[r2SCAN+rVV10] hexagonal TaS2(0001)/cubic LaS(100): separation work = 2.27 J/m^2, shortest interatomic distance across the interface = 2.78 Å, Φ(TaS2) − Φ(LaS) = 4.13 eV
[HSE06 + SOC] GaSb0.875As0.125/InP heterojunction grown on InP(001): conduction band offset E_c(InP) − E_c(GaSb0.875As0.125) = -0.453 eV, valence band offset E_v(GaSb0.875As0.125) − E_v(InP) = 1.18 eV, calculated energy gap of GaSb0.875As0.125 = 0.659 eV, calculated energy gap of InP = 1.38 eV
[r2SCAN+rVV10] rhombohedral HgIn(01-12)/cubic Fe4N(100): separation work = 2.55 J/m^2, shortest interatomic distance across the interface = 2.58 Å, Φ(HgIn) − Φ(Fe4N) = -0.116 eV
[r2SCAN+rVV10 with HSE06 band edges] hexagonal WN(10-10) on top of tetragonal SnO2(110) (remark: this method failed a lab check: a barrier's change between two metals on one substrate): electron barrier height = -0.252 eV, hole barrier height = 3.10 eV
[r2SCAN+rVV10] F-43m ZnSe(110) on Fddd RuAl2(001), fit 2: separation work = 1.22 J/m^2, shortest interatomic distance across the interface = 2.45 Å, interface dipole (ID) = 0.0133 eV
[r2SCAN+rVV10 with HSE06 band edges] cubic InP(100)/orthorhombic LaAsTe(101) heterointerface: valence band offset E_v(InP) − E_v(LaAsTe) = -0.469 eV, conduction band offset E_c(InP) − E_c(LaAsTe) = 0.458 eV
[r2SCAN+rVV10 with HSE06 band edges] SnSb2Te4/ZrS3 heterobilayer: conduction band offset E_c(SnSb2Te4) − E_c(ZrS3) = 0.0975 eV
[r2SCAN+rVV10] LaOCl/arsenene heterobilayer: E_b = 10.6 meV/Å², van der Waals gap = 3.48 Å, interfacial dipole shift = -0.0988 eV
[r2SCAN+rVV10] hexagonal WN(10-10)/orthorhombic AlO2H(100) (remark: this method failed a lab check: work of separation): separation work = 0.612 J/m^2
[HSE06 with r2SCAN's spin-orbit shift] MoTe2 on GaTe: calculated energy gap of GaTe = 2.11 eV, calculated energy gap of MoTe2 = 1.37 eV
[r2SCAN+rVV10] Fm-3m Ag(111) on P63/mmc K3P(10-10), fit 2 (remark: this method failed a lab check: work of separation): separation work = 0.569 J/m^2
[r2SCAN] tetragonal Mn3FeCo4(0 0 1) slab (P4/mmm, no. 123): surface energy per unit area = 2.4 J/m^2
[r2SCAN+rVV10] cubic GeTe(110)/orthorhombic Y3GaO6(110): separation work = 0.625 J/m^2, shortest interatomic distance across the interface = 1.93 Å, interface dipole (ID) = 1.92 eV
[r2SCAN+rVV10] cubic TiC(100)/fcc Rh(111), fit 2: separation work = 3.62 J/m^2, shortest interatomic distance across the interface = 2.06 Å, Φ(TiC) − Φ(Rh) = -0.661 eV
[r2SCAN+rVV10] tetragonal PdHg(101)/rhombohedral ZnPtF6(01-12): shortest interatomic distance across the interface = 2.26 Å, interface dipole (ID) = -1.89 eV
[HSE06 with r2SCAN's spin-orbit shift] InOBr on SiH: calculated energy gap of SiH = 2.91 eV, calculated energy gap of InOBr = 3.65 eV